Calculated properties

Ni1 Rh5 Ta2 [Pbam, #55], neutral nickel vacancy, calculated in a cell of 32 atoms by vdW-DF2 -> density of states within about 0.4 eV of the Fermi energy 0.679 states/eV per atom
Ge1 Si3 Ti1 Zr1 [C222_1, #20], neutral zirconium antisite on the germanium site, calculated in a cell of 36 atoms by MGGAC -> density of states within about 0.4 eV of the Fermi energy 0.378 states/eV per atom
Ba1 Pd1 Sr3 [Pm-3m, #221], silver incorporated on the palladium sublattice, x_Ag = 25% by MS-B86bl -> density of states within about 0.4 eV of the Fermi energy 0.871 states/eV per atom
B2 Mn1 Rh5 Sc2 [P4/mbm, #127], cobalt incorporated on the manganese sublattice, 1/4 substitution by r2SCAN+rVV10 (remark: not the ground state) -> density of states within about 0.4 eV of the Fermi energy 0.351 states/eV per atom, spin polarization near EF 18.80 %, cell spin magnetic moment 16.31 Bohr magnetons, largest atomic spin magnetic moment 4.063 Bohr magnetons
Ga4 Pd8 Y1 [C2/m, #12], neutral yttrium antisite on the gallium site, calculated in a cell of 26 atoms by hybrid DFT (HSE06) -> density of states within about 0.4 eV of the Fermi energy 0.301 states/eV per atom
Al2 As1 In3 N4 [Cm, #8] by DFT (PBEsol) -> density of states within about 0.4 eV of the Fermi energy 0.075 states/eV per atom
Au7 Cu8 V1 [C2/m, #12], dopants on mutually distant sites by hybrid DFT (HSE06) -> density of states within about 0.4 eV of the Fermi energy 0.250 states/eV per atom, spin polarization near EF -4.89 %, cell spin magnetic moment 5.374 Bohr magnetons, largest atomic spin magnetic moment 2.450 Bohr magnetons
MgNi2Si2 [I4/mmm] by optB88-vdW -> density of states within about 0.4 eV of the Fermi energy 0.479 states/eV per atom
Ag1 Pd3 [Cmmm, #65], neutral interstitial nitrogen, calculated in a cell of 32 atoms by r2SCAN+rVV10 -> density of states within about 0.4 eV of the Fermi energy 0.884 states/eV per atom
CoRuCuAl3 [I4/mmm] by DFT (PBEsol) (remark: doubtful: the average over energy may be far from the value at the Fermi level itself, and can even change the other way) -> density of states within about 0.4 eV of the Fermi energy 0.358 states/eV per atom
Ag1 Ca1 Sr1 [I4mm, #107], neutral strontium vacancy, calculated in a cell of 27 atoms by DFT (r2SCAN) -> density of states within about 0.4 eV of the Fermi energy 0.834 states/eV per atom
C1 Hf1 N1 Zr1 [P3m1, #156], tantalum incorporated on the hafnium sublattice (next to 6 C), 1/8 substitution by DFT (r2SCAN) -> density of states within about 0.4 eV of the Fermi energy 0.253 states/eV per atom